| Formula | System | Theory | Remark | Negative of the energy of occupied level 8 relative to vacuum, counted from the highest, degenerate levels grouped [eV] | Negative of the energy of occupied level 9 relative to vacuum, counted from the highest, degenerate levels grouped [eV] | Negative of the energy of occupied level 10 relative to vacuum, counted from the highest, degenerate levels grouped [eV] | Negative of the energy of occupied level 11 relative to vacuum, counted from the highest, degenerate levels grouped [eV] | Negative of the energy of occupied level 12 relative to vacuum, counted from the highest, degenerate levels grouped [eV] | Negative of the energy of occupied level 13 relative to vacuum, counted from the highest, degenerate levels grouped [eV] |
|---|---|---|---|---|---|---|---|---|---|
| gaseous AlMe2(OPh) | name: dimethyl(phenoxo)aluminium | G0W0@ωB97X-D3(BJ)//ωB97X-D3(BJ) | not checked against measurements | 12.8 | 13.8 | 14.1 | 14.1 | 14.3 | 14.9 |
| gaseous SnMe3(OSiMe3) | name: trimethyl(trimethylsiloxo)tin | G0W0@ωB97X-D3(BJ)//ωB97X-D3(BJ) | not checked against measurements | 14.0 | 14.3 | 14.7 | 16.4 | 21.9 | 22.6 |
| gaseous Al(OAc)3 | name: tris(acetato)aluminium | G0W0@ωB97X-D3(BJ)//ωB97X-D3(BJ) | not checked against measurements | 16.1 | 16.4 | 16.6 | 16.9 | 17.3 | 18.7 |
| gaseous Zn(dmae)2 | name: bis(2-dimethylaminoethoxo)zinc | G0W0@ωB97X-D3(BJ)//ωB97X-D3(BJ) | not checked against measurements | 13.0 | 13.0 | 13.6 | 14.1 | 14.3 | 14.4 |